Zr5C3N2 (R-3m), neutral H interstitial, 40-atom cell; DFT-LDA; DOS near EF (about ±0.4 eV): 0.241 states/eV per atom
Sc₅Rh₂Au (Fmmm, #69), neutral Sc-on-Rh antisite defect (Sc_Rh), 32-atom cell; r2SCAN-L; DOS near EF (about ±0.4 eV): 1.074 states/eV per atom
WNi₇ (P6̄m2, #187); DFT (r2SCAN); DOS near EF (about ±0.4 eV): 1.194 states/eV per atom
Ti₂TaAlC₂ (P3̄m1, #164), Si-on-C substitution (Si_C) (next to 3 Ta and 3 Ti), 1 in 16; hybrid DFT (HSE06); DOS near EF (about ±0.4 eV): 0.263 states/eV per atom
4H-metallic silver, Ga substitutional (Ga_Ag) (site 2 of 2), 25% Ga; vdW-DF3-opt1; DOS near EF (about ±0.4 eV): 0.254 states/eV per atom
Au₅In₃ (Cmcm, #63); MS1; DOS near EF (about ±0.4 eV): 0.309 states/eV per atom
YRhPtSi₂ (I4̄m2, #119); HSEsol; DOS near EF (about ±0.4 eV): 0.393 states/eV per atom
Y2Ge2Bi (P4/mbm), Sb substituting for Bi, 1 in 6; DFT-LDA; DOS near EF (about ±0.4 eV): 0.583 states/eV per atom
BaPtBi (P6̄m2, #187); DFT (r2SCAN); DOS near EF (about ±0.4 eV): 0.641 states/eV per atom
NbNi₂ (P6₃/mmc, #194); DFT (r2SCAN); DOS near EF (about ±0.4 eV): 1.301 states/eV per atom
TaMoC₂ (P6̄, #174); SCAN; DOS near EF (about ±0.4 eV): 0.295 states/eV per atom
Ti₁₀Ge₃Si₃ (Amm2, #38), neutral Ge-on-Ti antisite defect (Ge_Ti) (next to 3 Ge, 3 Si and 2 Ti), 32-atom cell; DFT (PBEsol); DOS near EF (about ±0.4 eV): 0.739 states/eV per atom